At the r²SCAN+rVV10 level, the reaction SiHCl3(g) + H* → SiHCl2* + HCl(g) (exchange with a surface group; the two bonds swap partners) at a surface Ge atom on H/Ge(001)-(2×1) (2.56 nm² slab cell) shows an interatomic distance of the newly created Si-Ge bond in the reaction product of 2.37 Å.